{"formula": "A15 Nb3Ir (210)", "xc": "r²SCAN", "surface energy γ [J m-2]": 2.82}
{"formula": "orthorhombic K1 O5 Sc3 (101)", "sg": "Pnma", "xc": "r²SCAN+rVV10", "surface energy γ [J m-2]": 1.01}
{"formula": "Ca3Mg2As3", "sg": "P63/mcm", "case": "(10-10) surface", "xc": "r²SCAN+rVV10", "surface energy γ [J m-2]": 0.72}
{"formula": "SnGe8", "sg": "P-3", "case": "(0001) surface", "xc": "r²SCAN+rVV10", "surface energy γ [J m-2]": 1.23}
{"formula": "rhombohedral Mn15 Nb15 Si1 V1 (0001)", "sg": "R3m", "case": "no spin", "xc": "r²SCAN", "surface energy γ [J m-2]": 2.92}
{"formula": "TiTa2WP4", "sg": "Pmm2", "case": "(013) surface", "xc": "r²SCAN", "surface energy γ [J m-2]": 2.19}
{"formula": "Cu15O16", "sg": "P-1", "case": "(001) surface", "xc": "r²SCAN+U+rVV10", "surface energy γ [J m-2]": 0.40}
{"formula": "Re7MnB16", "sg": "P-6m2", "case": "(21-30) surface, no spin", "xc": "r²SCAN", "surface energy γ [J m-2]": 3.67}
{"formula": "VMnP", "sg": "P-62m", "case": "(131) surface", "xc": "r²SCAN+rVV10", "surface energy γ [J m-2]": 1.95}
{"formula": "trigonal Br16 H2 Mg9 O2 S24 W12 (0001)", "sg": "P3", "xc": "r²SCAN", "surface energy γ [J m-2]": 0.02}
{"formula": "Sc3Ge6SbTe12", "sg": "P-1", "case": "(010) surface", "xc": "r²SCAN+rVV10", "surface energy γ [J m-2]": 0.43}
{"formula": "monoclinic bismuth sulphide (Bi2S3)", "sg": "C2/m", "case": "(20-1) surface plane", "xc": "r²SCAN+rVV10", "surface energy γ [J m-2]": 0.27}
{"formula": "MnGa4", "sg": "Im-3m", "case": "(211) surface", "xc": "r²SCAN", "surface energy γ [J m-2]": 1.23}
{"formula": "tetragonal Au6 Mo7 Nb4 Si20 (001)", "sg": "I4/mmm", "xc": "r²SCAN", "surface energy γ [J m-2]": 1.11}
{"formula": "monoclinic La1 Nb1 O6 Sr1 Zn1 (100)", "sg": "P2_1", "xc": "r²SCAN", "surface energy γ [J m-2]": 1.09}
{"formula": "orthorhombic Ba1 N2 Si1 (010)", "sg": "Cmce", "xc": "r²SCAN", "surface energy γ [J m-2]": 0.52}
{"formula": "trigonal Hf3 N1 Si3 Ta1 W1 (10-11)", "sg": "P-31m", "xc": "GGA-PBEsol", "surface energy γ [J m-2]": 2.53}
{"formula": "orthorhombic Cs2 Mg1 Se2 (130)", "sg": "Ibam", "xc": "r²SCAN+rVV10", "surface energy γ [J m-2]": 0.28}
{"formula": "monoclinic ordered IrTe1.5Se1.5 (001)", "sg": "P2_1", "xc": "r²SCAN+rVV10", "remark": "may be polar", "surface energy γ [J m-2]": 0.73}
{"formula": "monoclinic O1 V3 (20-1)", "sg": "C2/m", "xc": "r²SCAN", "surface energy γ [J m-2]": 2.35}
{"formula": "triclinic Cd21 S1 Se22 (001)", "sg": "P-1", "xc": "r²SCAN", "remark": "perhaps lowered by a distortion", "surface energy γ [J m-2]": 0.28}
{"formula": "rhombohedral La1 S2 Tl1 (0001)", "sg": "R-3m", "xc": "r²SCAN+rVV10", "surface energy γ [J m-2]": 0.30}
{"formula": "hexagonal As3 Ca2 Sr3 (10-10)", "sg": "P6_3/mcm", "xc": "r²SCAN+rVV10", "surface energy γ [J m-2]": 0.80}
{"formula": "LaCuSb2", "sg": "P4/nmm", "case": "(201) surface", "xc": "GGA-PBEsol", "surface energy γ [J m-2]": 0.94}
{"formula": "monoclinic Mo2 O9 Zn3 (10-2)", "sg": "P2_1/m", "xc": "r²SCAN", "surface energy γ [J m-2]": 0.46}
{"formula": "monoclinic Cd1 Mg1 Sb2 Sr3 Te2 (10-1)", "sg": "P2/m", "xc": "r²SCAN+rVV10", "surface energy γ [J m-2]": 0.63}
{"formula": "orthorhombic Cu3 Ge2 Ir2 (110)", "sg": "Ibam", "xc": "r²SCAN", "surface energy γ [J m-2]": 1.27}
{"formula": "monoclinic Al1 Be1 Li1 S4 Zn1 (011)", "sg": "Pc", "xc": "r²SCAN", "surface energy γ [J m-2]": 0.51}
{"formula": "rhombohedral dithallium triselenide (Tl2Se3)", "sg": "R-3m", "case": "(10-11) surface plane", "xc": "r²SCAN+rVV10", "surface energy γ [J m-2]": 0.34}
{"formula": "cubic Os1 Si1 W1 (111)", "sg": "F-43m", "xc": "r²SCAN", "surface energy γ [J m-2]": 2.53}
{"formula": "monoclinic ordered Hf11Ta0.5Nb0.5O12N8 (001)", "sg": "Pm", "xc": "r²SCAN", "remark": "may be polar", "surface energy γ [J m-2]": 1.27}
{"formula": "AgCuInGaS4", "sg": "I-4", "case": "(110) surface", "xc": "r²SCAN+rVV10", "remark": "perhaps lowered by a distortion", "surface energy γ [J m-2]": 0.93}